Computed values

r2SCAN on r2SCAN+rVV10 geometries gives an N atom (in C8H24N4Zr; bonded to 2 C and Zr, and to Si of the surface; one of 2 alike) of reacted Zr(NMe2)4 (split into C4H12F2N2Zr (with F2 from the slab, with no bond to the surface) and 2 × C2H6N (on Si)) on Si(100)-(2×1) with two F atoms per dimer, one at each end (areal coverage of 0.85 per square nanometer) (remark: other products may be lower) a net Bader charge of the nitrogen atom in the ground state of -1.52 e, a final-state partial charge on N from Bader analysis, including the charge of the core hole of -1.33 e, an extra electrons in the adsorbate's Bader volumes with the core hole relative to the ground state (overestimate of charge transfer) of 0.23 and a range (max − min) of N 1s shifts over like atoms in the initial-state approximation of 0.13 eV.
r2SCAN on r2SCAN+rVV10 geometries predicts that an N atom (in C6H16HfN2; bonded to 2 C and Hf) of the adsorbed product of the step O-H* + O-Hf(NEtMe)3* → (O)2Hf(NEtMe)2* + HNEtMe (earlier: Hf(NEtMe)4 binds at O-H and loses NEtMe as HNEtMe) on hydroxylated monoclinic ZrO2(001), with 7.5 bridging OH per nm² (coverage 0.93 per nm²) (remark: the product may have lower forms) has a net Bader charge of the nitrogen atom in the ground state of -1.31 e, a final-state partial charge on N from Bader analysis, including the charge of the core hole of -1.21 e and an extra electrons in the adsorbate's Bader volumes with the core hole relative to the ground state (overestimate of charge transfer) of 0.22.